Al₂Sc₂InYN₆ (space group No. 5) by HSEsol (remark: doubtful: it includes the strain energy of another functional's geometry) -> alloy formation enthalpy from the Imm2 parent compounds YScAlN₃ and InScAlN₃ -11.40 meV/atom